Simulation summary

r2SCAN gives Y8In3GaO2 (Pm) a mean separation ⟨d⟩ between indium and its 8 closest neighbors of 3.274 Å and a mean separation ⟨d⟩ between gallium and its 8 closest neighbors of 3.147 Å.
r2SCAN predicts that Hf6AlInP2 (Amm2) has a mean separation ⟨d⟩ between indium and its 8 closest neighbors of 3.056 Å.
PBEsol gives Mg3Y3Hg3TlIn2 (Imm2, no. 44) a mean separation ⟨d⟩ between indium and its 8 closest neighbors of 3.106 Å.
r2SCAN predicts that ordered ScPd4ZnIn1.5Ga0.5 (Immm, no. 71) has a mean separation ⟨d⟩ between indium and its 8 closest neighbors of 2.786 Å.